DFT results

triclinic C7H12Cl3CuNO (space group P-1) by r²SCAN+rVV10 shifted to the HSE06 gap → direct optical absorption onset E_onset at 1 μm⁻¹ 3.44 eV, calculated optical absorption onset relative to Eg 0.07 eV, direct optical absorption onset E_onset at 10 μm⁻¹ 3.45 eV, direct-transition absorption coefficient α(589 nm) 0.00 per μm, photovoltaic efficiency limit of a 0.5 μm film from direct optical transitions 1.3 %
monoclinic Na2H2P2O6·6H2O (space group C2/c) by r²SCAN+rVV10 shifted to the HSE06 gap → direct optical absorption onset E_onset at 1 μm⁻¹ 7.18 eV, calculated optical absorption onset relative to Eg 0.35 eV, direct optical absorption onset E_onset at 10 μm⁻¹ 7.83 eV, direct-transition absorption coefficient α(589 nm) 0.00 per μm, photovoltaic efficiency limit of a 0.5 μm film from direct optical transitions 0.0 %
orthorhombic C3H6MnN4O4 (space group Pca21) by r²SCAN+rVV10 shifted to the HSE06 gap → direct optical absorption onset E_onset at 1 μm⁻¹ 4.93 eV, calculated optical absorption onset relative to Eg 0.17 eV, direct optical absorption onset E_onset at 10 μm⁻¹ 6.33 eV, direct-transition absorption coefficient α(589 nm) 0.00 per μm, photovoltaic efficiency limit of a 0.5 μm film from direct optical transitions 0.0 %
FrOsF6 (space group R-3) by r²SCAN shifted to the HSE06 gap → direct optical absorption onset E_onset at 1 μm⁻¹ 3.82 eV, calculated optical absorption onset relative to Eg 0.00 eV, direct optical absorption onset E_onset at 10 μm⁻¹ 6.57 eV, direct-transition absorption coefficient α(589 nm) 0.00 per μm, photovoltaic efficiency limit of a 0.5 μm film from direct optical transitions 0.1 %
triclinic C12H9NO3S2 (space group P-1) by r²SCAN+rVV10 shifted to the HSE06 gap → direct optical absorption onset E_onset at 1 μm⁻¹ 2.83 eV, calculated optical absorption onset relative to Eg 0.07 eV, direct optical absorption onset E_onset at 10 μm⁻¹ 3.06 eV, direct-transition absorption coefficient α(589 nm) 0.00 per μm, photovoltaic efficiency limit of a 0.5 μm film from direct optical transitions 6.4 %
tetragonal Al4SrSb2O12 (space group I4/m) by r²SCAN shifted to the HSE06 gap → direct optical absorption onset E_onset at 1 μm⁻¹ 5.84 eV, calculated optical absorption onset relative to Eg 0.54 eV, direct optical absorption onset E_onset at 10 μm⁻¹ 6.42 eV, direct-transition absorption coefficient α(589 nm) 0.00 per μm, photovoltaic efficiency limit of a 0.5 μm film from direct optical transitions 0.0 %
BaGaNbO5 (space group C2/c) by r²SCAN shifted to the HSE06 gap → direct optical absorption onset E_onset at 1 μm⁻¹ 4.76 eV, calculated optical absorption onset relative to Eg 0.32 eV, direct optical absorption onset E_onset at 10 μm⁻¹ 5.03 eV, direct-transition absorption coefficient α(589 nm) 0.00 per μm, photovoltaic efficiency limit of a 0.5 μm film from direct optical transitions 0.0 %
orthorhombic YRbF4 (space group Cmcm) by r²SCAN shifted to the HSE06 gap → direct optical absorption onset E_onset at 1 μm⁻¹ 8.44 eV, calculated optical absorption onset relative to Eg 0.12 eV, direct optical absorption onset E_onset at 10 μm⁻¹ 10.03 eV, direct-transition absorption coefficient α(589 nm) 0.00 per μm, photovoltaic efficiency limit of a 0.5 μm film from direct optical transitions 0.0 %
rhombohedral TbCr3B4O12 (space group R32) by r²SCAN+U shifted to the HSE06 gap (remark: 4f levels left out) → direct optical absorption onset E_onset at 1 μm⁻¹ 5.02 eV, calculated optical absorption onset relative to Eg 0.20 eV, direct optical absorption onset E_onset at 10 μm⁻¹ 5.40 eV, direct-transition absorption coefficient α(589 nm) 0.00 per μm, photovoltaic efficiency limit of a 0.5 μm film from direct optical transitions 0.0 %
tetragonal NiMg14CaO16 (space group P4/mmm) by r²SCAN+U shifted to the HSE06 gap → direct optical absorption onset E_onset at 1 μm⁻¹ 5.66 eV, calculated optical absorption onset relative to Eg 0.13 eV, direct optical absorption onset E_onset at 10 μm⁻¹ 5.70 eV, direct-transition absorption coefficient α(589 nm) 0.00 per μm, photovoltaic efficiency limit of a 0.5 μm film from direct optical transitions 0.0 %
orthorhombic GaDy3S6 (space group Cmc21) by r²SCAN shifted to the HSE06 gap (remark: 4f levels left out) → direct optical absorption onset E_onset at 1 μm⁻¹ 3.29 eV, calculated optical absorption onset relative to Eg 0.26 eV, direct optical absorption onset E_onset at 10 μm⁻¹ 3.87 eV, direct-transition absorption coefficient α(589 nm) 0.00 per μm, photovoltaic efficiency limit of a 0.5 μm film from direct optical transitions 2.3 %
triclinic Ta2Sr6O11 (space group P1) by r²SCAN shifted to the HSE06 gap → direct optical absorption onset E_onset at 1 μm⁻¹ 5.64 eV, calculated optical absorption onset relative to Eg 0.41 eV, direct optical absorption onset E_onset at 10 μm⁻¹ 6.03 eV, direct-transition absorption coefficient α(589 nm) 0.00 per μm, photovoltaic efficiency limit of a 0.5 μm film from direct optical transitions 0.0 %